Calculated properties

Within DFT-HSE06, a silver atom occupying a zirconium lattice site (Ag(Zr)) in HfZrO4 (space group P-1) (an ordered alloy) is found to have a minimum Ag–O interatomic distance in charge state +1 of 1.95 Å, a distance of the Ag atom from the lattice site, charge +1 of 0.64 Å, a minimum Ag–O interatomic distance in charge state -1 of 1.94 Å, a distance of the Ag atom from the lattice site, charge -1 of 0.72 Å, a minimum Ag–O interatomic distance in charge state -2 of 2.06 Å and a distance of the Ag atom from the lattice site, charge -2 of 0.51 Å.